First-principles data

Heusler Co2MnGa in Fm-3m, (110) surface, 6.1 Å film by GGA-PBE => magnetic moment 1.23 μB per atom
Cr in Im$\bar{3}$m, cubic, (001) slab, 12.7 Å film by GGA-PBEsol (remark: doubtful) => magnetic moment 0.42 μB per atom
O'3-NiNaO$_2$, (100) slab, 10.0 Å film by r²SCAN => magnetic moment 0.25 μB per atom
Co$_2$Ru in C2/m, monoclinic by GGA-PBEsol => magnetic moment 0.81 μB per atom
PaBr$_4$ in I4$_1$/amd, tetragonal, (101) slab, 11.8 Å film by GGA-PBEsol => magnetic moment 0.20 μB per atom
Bi$_2$MnSe$_2$Te$_2$ in R$\bar{3}$m, rhombohedral by LDA (VWN) => magnetic moment 0.71 μB per atom
MnSr$_2$O$_4$ in I4/mmm, tetragonal, (001) slab, 6.3 Å film by GGA-PBE (remark: not the ground state) => magnetic moment 0.43 μB per atom
rutile-type CrO$_2$, (001) slab, 4.4 Å film by GGA-PBE => magnetic moment 0.44 μB per atom
inverse Heusler NiFe$_2$Si, (110) slab, 7.9 Å film by GGA-PBE => magnetic moment 1.24 μB per atom
RuTiBa$_2$O$_6$ in P4/mmm, tetragonal by GGA-PBE (remark: doubtful) => magnetic moment 0.07 μB per atom
CuFe$_3$ in Pm$\bar{3}$m, cubic by DFT-LDA => magnetic moment 1.32 μB per atom
FeMn in Pm$\bar{3}$m, cubic by rSCAN => magnetic moment 1.71 μB per atom
FeCoSi2 in P21 by DFT-LDA => magnetic moment 0.25 μB per atom
hcp Ni in P63/mmc, (10-10) surface, 12.9 Å film by r²SCAN => magnetic moment 0.74 μB per atom
MnFe3 in Cmmm, (010) surface, 5.9 Å film by PW91 (remark: doubtful) => magnetic moment 2.03 μB per atom
alpha-Fe, (111) slab, 4.9 Å film by revPBE => magnetic moment 2.64 μB per atom
CuNi$_3$Pt$_2$, (001)-oriented film, about 12 Å thick ({101} on the underlying tetragonal axes), with Co for the outermost Ni by GGA-PBE => magnetic moment 0.56 μB per atom
NiAs-type CrTe, (11$\bar{2}$0) slab, 8.1 Å film by HSE => magnetic moment 2.00 μB per atom
CoFe in Pm-3m, (110) surface, 9.9 Å film by GGA-PBE => magnetic moment 2.23 μB per atom
L10 NiCu by RPBE (remark: doubtful) => magnetic moment 0.13 μB per atom
NiPSe$_2$S, 2D sheet by optB86b-vdW (remark: not the ground state) => magnetic moment 0.33 μB per atom
NiPd in P$\bar{6}$m2, hexagonal, (11$\bar{2}$0) slab, 5.3 Å film by r²SCAN => magnetic moment 0.60 μB per atom
Co$_2$La$_2$O$_3$Se$_2$ in I4/mmm, tetragonal, (100) slab, 4.0 Å film by HSEsol (remark: not the ground state) => magnetic moment 0.53 μB per atom
TaTiO$_4$ in P4/mmm, tetragonal by r²SCAN => magnetic moment 0.17 μB per atom
Co$_2$ThSi$_2$ in I4/mmm, tetragonal, (100) slab, 6.0 Å film by rVV10 => magnetic moment 0.00 μB per atom
Mn$_6$YSi$_4$Ge$_2$ in P6/mmm, hexagonal by GGA-PBEsol => magnetic moment 0.82 μB per atom
Bi$_2$MnCa in P4/nmm, tetragonal by GGA-PBE (remark: not the ground state) => magnetic moment 0.89 μB per atom
AlCo in Pmmn, orthorhombic, (100) slab, 6.7 Å film by GGA-PBE => magnetic moment 0.48 μB per atom
L10 FeNi in P4/mmm, tetragonal by GGA-PBE => magnetic moment 1.58 μB per atom; vs measured: Fe0.5Ni0.5 (alloy, Fm-3m): saturation moment per atom 1.56 μB (single crystal, 300 K, disordered, volume magnetization)
Mn2SSe in P3m1, (11-20) surface, 8.0 Å film by GGA-PBEsol (remark: not the ground state) => magnetic moment 2.48 μB per atom
PdCo in P$\bar{3}$m1, trigonal, (10$\bar{1}$0) slab, 9.1 Å film by r²SCAN => magnetic moment 1.14 μB per atom
Ni$_2$MnPt$_2$CoFe$_2$ in C2/m, monoclinic by r²SCAN (remark: doubtful) => magnetic moment 1.75 μB per atom